Calculated properties

[DFT (r2SCAN)] As₂Fe₂O₇ in P1: volume = 15 Å³ per atom
[r2SCAN+rVV10] IrNa₂O₄ in P2₁/c: volume = 12 Å³ per atom